DFT results

At the PBEsol+D3 level, substitutional Te on the As site (site 2 of 3) in rhombohedral ordered GaAs0.75Sb0.25 (space group #160) (sublattice concentration 1/12) (remark: doubtful: it includes the strain energy of another functional's geometry) shows a substitutional energy of 0.46 eV.
According to DFT-PBEsol, Hg substituting for Al (next to 8 Al, 1 Nb and 3 Ta) in TaNbAl6 (space group C2/m) (1 in 18) has a DOS near EF (about ±0.4 eV) of 0.221 states/eV per atom.
At the rev-vdW-DF2 level, a neutral Mo antisite on the Ta site (next to 2 Mo and 6 Ta) in rhombohedral TaMo intermetallic (space group #166) (supercell size: 32 atoms) shows a DOS near EF (about ±0.4 eV) of 0.709 states/eV per atom.
According to DFT-PBEsol, the (001) surface plane of monoclinic FeAsS (iron arsenide sulfide) (space group #14) (10.7 Å thick film) (remark: doubtful: it includes the strain energy of another functional's geometry) has a surface energy of 1.28 J/m^2.